Calculated properties

When Cu₃SbS₄ (Pmn2₁, no. 31) is calculated with HSE06, the density of states within about 0.4 eV of the Fermi level is 0.007 states/eV per atom. We ran PBEsol on Co₃Ni₃Cu₁₀ (Cmmm, no. 65) and found that its density of states within about 0.4 eV of the Fermi level is 1.090 states/eV per atom, its spin polarisation near the Fermi level is -64.44 %, its largest spin moment on one atom is 1.453 μB and its energy of mixing from Ni3Cu5 and Co3Cu5 in the Fmmm structure is 33.78 meV/atom. When MgCuSb (Pnma, no. 62) is calculated with PBEsol, the density of states within about 0.4 eV of the Fermi level is 0.150 states/eV per atom. We ran LDA on AgIrAu₁₀ (P-1, no. 2) and found that its density of states within about 0.4 eV of the Fermi level is 0.379 states/eV per atom. When La2AlSi (Amm2) is calculated with PBEsol, the density of states within about 0.4 eV of the Fermi level is 0.884 states/eV per atom. When Pd₂SnSe₃ (P-3m1, no. 164) is calculated with HISS, the density of states within about 0.4 eV of the Fermi level is 0.412 states/eV per atom. We ran LDA on Mo₂V₂S₃Se₅ (Pm, no. 6) and found that its density of states within about 0.4 eV of the Fermi level is 0.554 states/eV per atom. We ran SG4 on Mo substituting for Hf (site 4 of 4) in Hf4Ti3CN6 (R3m) (25% Mo) and found that its density of states within about 0.4 eV of the Fermi level is 0.415 states/eV per atom. We ran r2SCAN+rVV10 on Ni4AgPdSn8 (C2/m) and found that its density of states within about 0.4 eV of the Fermi level is 0.329 states/eV per atom and its energy of mixing from Ni2AgSn4 and Ni2PdSn4 in the R-3m structure is -0.206 meV/atom. We ran PBEsol on TaW₅ (C2/m, no. 12) and found that its density of states within about 0.4 eV of the Fermi level is 0.403 states/eV per atom. We ran PBEsol on Zr₆RuPt₂Si₆ (Immm, no. 71) and found that its density of states within about 0.4 eV of the Fermi level is 0.584 states/eV per atom and its energy of mixing from Zr2RuSi2 and Zr2PtSi2 in the Immm structure is 3.407 meV/atom. When Al substituting for Co in RuFeCoGa (F-43m) (1 in 8) is calculated with PBEsol, the density of states within about 0.4 eV of the Fermi level is 0.599 states/eV per atom, the spin polarisation near the Fermi level is 5.99 %, the net spin moment of the cell is 34.22 μB and the largest spin moment on one atom is 2.879 μB.